First-principles data

According to PBEsol, tetragonal PtPd5Ag4 in P4/mmm, no. 123 has a shear modulus (Hill average) of 51.74 GPa, a Young's modulus (Hill average) of 141.0 GPa, an elastic constant C11 of 271.2 GPa, an elastic constant C12 of 93.44 GPa, an elastic constant C13 of 149.4 GPa and an elastic constant C33 of 212.4 GPa. According to SevenNet-0 (machine-learned potential), hexagonal MnAl6Si2 in P-62m, no. 189 has a shear modulus (Hill average) of 14.99 GPa, a Young's modulus (Hill average) of 42.10 GPa, an elastic constant C11 of 107.6 GPa, an elastic constant C12 of 74.40 GPa, an elastic constant C13 of 65.43 GPa and an elastic constant C33 of 70.49 GPa. According to MACE-MPA-0 (machine-learned potential), trigonal Zr3RuZn2 in P-3m1, no. 164 has a shear modulus (Hill average) of 42.00 GPa, a Young's modulus (Hill average) of 113.9 GPa, an elastic constant C11 of 197.3 GPa, an elastic constant C12 of 108.7 GPa, an elastic constant C13 of 91.15 GPa and an elastic constant C33 of 207.1 GPa. According to PBEsol, BiSb3Se6 in P21/m has a shear modulus (Hill average) of 12.66 GPa, a Young's modulus (Hill average) of 33.80 GPa, a Poisson's ratio (Hill average) of 0.335, a longitudinal speed of sound in a polycrystal of 2.832 km/s and a transverse speed of sound in a polycrystal of 1.411 km/s. According to HSE06, Y4SeS3Te2 in C2 has a shear modulus (Hill average) of 23.74 GPa, a Young's modulus (Hill average) of 61.16 GPa, an energy of mixing from Y2Se2Te and Y2S2Te in the Immm structure of 4.484 meV/atom, a Poisson's ratio (Hill average) of 0.288, a longitudinal speed of sound in a polycrystal of 4.327 km/s and a transverse speed of sound in a polycrystal of 2.362 km/s. According to SevenNet-0 (machine-learned potential), ZrNbW4Cr2N4 in I4mm has a shear modulus (Hill average) of 94.11 GPa, a Young's modulus (Hill average) of 256.9 GPa, a highest zone-centre vibration of the computed cell of 778.7 cm⁻¹, an energy of mixing from NbW2CrN2 and ZrW2CrN2 in the P4mm structure of -11.41 meV/atom, a Poisson's ratio (Hill average) of 0.365 and a longitudinal speed of sound in a polycrystal of 5.904 km/s. According to PET-OMAD-S (machine-learned potential), tetragonal TiPdAu in I4mm, no. 107 has a shear modulus (Hill average) of 48.74 GPa, a Young's modulus (Hill average) of 133.5 GPa, an elastic constant C11 of 194.5 GPa, an elastic constant C12 of 179.7 GPa, an elastic constant C13 of 126.8 GPa and an elastic constant C33 of 286.9 GPa. At the PET-OMat-S (machine-learned potential) level, monoclinic BaCaPdAg in C2, no. 5 shows a shear modulus (Hill average) of 13.87 GPa, a Young's modulus (Hill average) of 35.95 GPa, a Poisson's ratio (Hill average) of 0.296, a longitudinal speed of sound in a polycrystal of 2.972 km/s, a transverse speed of sound in a polycrystal of 1.600 km/s and an elastic Debye temperature of 171.1 K.